Computed values

compound, space group, case, functional, remark, surface energy σ [J m-2]
columbite-type Nb₂NiO₆(010) surface, -, -, r²SCAN+U, -, 1.1
rhombohedral ZrMgO₃(101̄4) surface, No. 161, -, r2SCAN meta-GGA, -, 1.8
monoclinic AlNdBa₂O₅(100) surface, No. 4, -, r²SCAN+rVV10, -, 1.1
orthorhombic Pd₂Zr(112) surface, No. 71, -, r²SCAN+rVV10, -, 2.0
tetragonal AuCo₂Tm₅(112) surface, No. 140, -, r2SCAN meta-GGA, -, 1.2
orthorhombic GdLiO₂(102) surface, No. 62, -, r2SCAN meta-GGA, may be polar, 1.2
ZrGe, Pnma, (110) surface, r2SCAN meta-GGA, -, 1.5
tetragonal PtLa₂O₄(116) surface, No. 139, -, r2SCAN meta-GGA, perhaps lowered by a distortion, 1.0
thortveitite-type Zn₂P₂O₇(110) surface, -, -, r2SCAN meta-GGA, -, 0.5
CIPS (InCuP₂S₆), -, (023)-oriented surface, r2SCAN meta-GGA, may be polar, 0.3
cubic CoMn(210) surface, No. 221, -, r2SCAN meta-GGA, -, 2.4
triclinic PdS₂Cl₆(113̄) surface, No. 2, -, r²SCAN+rVV10, -, 0.2
tetragonal Zr₂HfSi₂(100) surface, No. 127, -, r2SCAN meta-GGA, -, 2.2
orthorhombic MnAg₂SiSe₄(120) surface, No. 31, -, r2SCAN meta-GGA, -, 0.2
MnPd2Ag, I4/mmm, (114) surface, r2SCAN meta-GGA, -, 1.5
Fe2Co3Si, Cmmm, (100) surface, r2SCAN meta-GGA, -, 2.4